Computed values

| Formula | Space group | Case | Functional | Directionally averaged tensile surface stress [N/m] |
|---|---|---|---|---|
| triclinic Cs₂Li₂GeO₄(101) surface | #2 | outermost layer Li, subsurface 2 Cs | DFT-r2SCAN | 0.5 |
| tetragonal LaPt₂Si₂(100) surface | #129 | outermost layer LaPt₂Si₂, subsurface LaPt₂Si₂ | DFT-r2SCAN | 2.3 |
| trigonal SrMg₂Sb₂(101̄1) surface | #164 | outermost layer Mg, subsurface Sb | r²SCAN+rVV10 | 0.3 |
| tetragonal Sc₅Rh₄Si₁₀(110) surface | #127 | outermost layer half a plane of Sc, subsurface 2 Si | DFT-r2SCAN | 1.4 |
| orthorhombic La₃Ni₄Si₄(114) surface | #71 | outermost layer Si, subsurface Si and LaNi | DFT-r2SCAN | 0.5 |
| YB2C2 | P4/mbm | (001) surface, ending in half a plane of Y over B2C2 | DFT-r2SCAN | 1.4 |
| tetragonal Ga₄GeSb₂Te(101) surface | #121 | outermost layer half a plane of Te, subsurface Ga | r²SCAN+rVV10 | 0.5 |
| tetragonal UAsP(001) surface | #129 | outermost layer P, subsurface U | DFT-r2SCAN | 2.5 |
| tetragonal Zr₂CoH₅(211) surface | #130 | outermost layer H, subsurface H and H | DFT-r2SCAN | 1.9 |
| orthorhombic Ba₂AgSi₃(001) surface | #70 | outermost layer half a plane of Ba, subsurface AgSi₃ | DFT-r2SCAN | 0.4 |
| tetragonal HfZr₄C₅(001) surface | #139 | outermost layer ZrC, subsurface ZrC and HfC | DFT-r2SCAN | 2.8 |
| Y6SbO12 | R-3 | (0001) surface, ending in 3 O over 3 O and 3 Y | DFT-r2SCAN | 2.0 |
| Ni2TiSn | Fm-3m | (110) surface, ending in Ni2TiSn over Ni2TiSn | DFT-r2SCAN | 3.3 |
| monoclinic Fe(BF₄)₂ (ferrous fluoborate) | #12 | (110) surface plane, outermost layer F, subsurface F and B | r²SCAN+U+rVV10 | 0.2 |
| hexagonal ZrCuGa(101̄2) surface | #194 | outermost layer CuGa, subsurface 2 Zr | DFT-r2SCAN | 1.3 |
| NASICON-type Ti₂(PO₄)₃(101̄1) surface | - | outermost layer O (out of TiO), subsurface half a plane of O, P, O, O, Ti (out of TiO) and O | DFT-r2SCAN | 1.4 |
| cubic GdPt₄In(110) surface | #216 | outermost layer half a plane of Pt, subsurface GdPt₂In | DFT-r2SCAN | 2.2 |
| cubic Ho₅Mg₂₄(110) surface | #217 | outermost layer 2 Mg, subsurface HoMg₂ | DFT-r2SCAN | 0.3 |
| hexagonal erbium disilicide(0001) surface | - | outermost layer half a plane of Si, subsurface Er | DFT-r2SCAN | 1.8 |
| tetragonal BaPdAuIn₂(100) surface | #129 | outermost layer BaPdAuIn₂, subsurface BaPdAuIn₂ | DFT-r2SCAN | 0.5 |
| hexagonal Sr₃MnN₃(101̄1) surface | #176 | outermost layer Sr, subsurface SrN | DFT-r2SCAN | -0.1 |
| Hf3Ti3NiSb2 | P-62m | (10-10) surface, ending in Hf over Sb | DFT-r2SCAN | 0.3 |
| trigonal Mg₃Nb₆O₁₁(101̄0) surface | #164 | outermost layer half a plane of O, subsurface MgO | DFT-r2SCAN | -0.7 |
| tetragonal LaCo₂B₂(101) surface | #139 | outermost layer half a plane of La, subsurface Co | DFT-r2SCAN | 1.2 |
| orthorhombic TaPt₃(010) surface | #59 | outermost layer half a plane of Pt, subsurface TaPt | DFT-r2SCAN | 2.0 |
| tetragonal MgBeS₂(101) surface | #122 | outermost layer half a plane of S, subsurface Mg | DFT-r2SCAN | 0.3 |
| hexagonal LaZnSn(101̄0) surface | #194 | outermost layer half a plane of La, subsurface ZnSn | DFT-r2SCAN | 0.8 |
| tetragonal Ho₃Al₂(100) surface | #136 | outermost layer half a plane of Ho, subsurface 2 Al | DFT-r2SCAN | 0.7 |
| rhombohedral Sc₄Ni₂IrCu(112̄0) surface | #166 | outermost layer Sc₄Ni₂IrCu, subsurface Sc₄Ni₂IrCu | DFT-r2SCAN | 1.7 |
| cubic Laves phase ZrNi₂(100) surface | - | outermost layer half a plane of Zr, subsurface 2 Ni | DFT-r2SCAN | 2.0 |
| Sr3Pd2Sn4 | C2/m | (010) surface, ending in Sr3Pd2Sn4 over Sr3Pd2Sn4 | DFT-r2SCAN | 0.5 |
| tetragonal La₃Nb₂N₆(103) surface | #139 | outermost layer La, subsurface 2 N | DFT-r2SCAN | 2.1 |